Formula	Space group	Functional	Calculated band gap [eV]
Zn3Lu4Ga	P4/mmm	r²SCAN	0.00